First-principles data

SiOCH model surface of methylated a-SiO<sub>2</sub> (2.8 Si-CH<sub>3</sub>/nm², 1.4 OH/nm²), reaction O-[C3H9Si]* + Ir(acac)3 → O-Ir(acac)2* + [C3H9Si]acac (Ir(acac)3 = tris(acetylacetonato)iridium) at a full inhibitor layer of (dimethylamino)trimethylsilane (bound by SiMe3(NMe2) + H* → SiC3H9* + C2H7N; 0.7 per nm²), surface cell area 1.45 nm², p = 10 Pa by transition-state theory on rev-vdW-DF2//r2SCAN+rVV10 (remark: not checked against measurements; crowded by its periodic images; from a constrained structure, not a true saddle; one patch of a glass that a learned potential made; the slab may have a lower form; with estimated vibrations) → log10 of the rate constant of the reaction from the adsorbed state in s⁻¹ (250 °C) -30.5
amorphous Si3N4 with 4.3 NH2 and 4.3 NH per nm², reaction N-H* + Ge2H6 → N-GeH2(GeH3)* + H2, 1.16 nm² cell, gas at 10 Pa by transition-state theory on optB88-vdW//r2SCAN+rVV10 (remark: r2SCAN+rVV10 missed its lab check on sticking probabilities; its edge-sharing tetrahedra may be unusually reactive; one patch of a glass that a learned potential made; the slab has a lower form; with estimated vibrations) → log10 of the rate constant of the reaction from the adsorbed state in s⁻¹ (250 °C) -4.2
clean Ru(0001) surface, reaction Ta(NMe2)5 → C10H29N5Ta* + H* (by C-H scission; Ta(NMe2)5 = pentakis(dimethylamido)tantalum) at a full inhibitor layer of acetylacetone (enol) (bound by Hacac → C5H7O2* + ½ H2; 2.5 per nm²), less one molecule per cell,, surface cell area 1.57 nm², p = 10 Pa by transition-state theory on optB88-vdW//r2SCAN+rVV10 (remark: not checked against measurements; with estimated vibrations) → log10 of the rate constant of the reaction from the adsorbed state in s⁻¹ (250 °C) 2.4